Simulation summary

amorphous InGaZnO4 of low density (5.24 g/cm³), O atom (bonded to 1 Ga and 2 Zn at 1.77 to 1.95 Å), defect-free, quenched sample 7 by HSE06 on r²SCAN geometries (remark: such values missed their lab check; a learned potential made the glass) → quadrupole coupling C_Q of ¹⁷O 4.89 MHz